Computed values

* orthorhombic HfZr$_2$Ti$_3$Nb$_3$Pd$_3$ (#35): optB86b-vdW (remark: doubtful: it includes the strain energy of another functional's geometry) mixing enthalpy with respect to P4mm HfTiNbPd and P4mm ZrTiNbPd 0.314 meV atom⁻¹